DFT results

Within r2SCAN, the B_N-B_N associate in h-BN (experimental lattice constants, q = 0) is found to have a Bader charge of one B atom 0.9 Å from the defect center (lower value of the 2 types at that distance) of -0.02 e, a Bader charge of one B atom 0.9 Å from the defect center (higher value of the 2 types at that distance) of 0.06 e, a Bader charge on a single B atom at 1.3 Å from the defect centre of -0.04 e, a Bader charge of one B atom 2.0 Å from the defect center (lower value of the 2 types at that distance) of 1.67 e, a Bader charge of one B atom 2.0 Å from the defect center (higher value of the 2 types at that distance) of 1.76 e and a Bader charge on a single N atom at 2.4 Å from the defect centre of -2.23 e.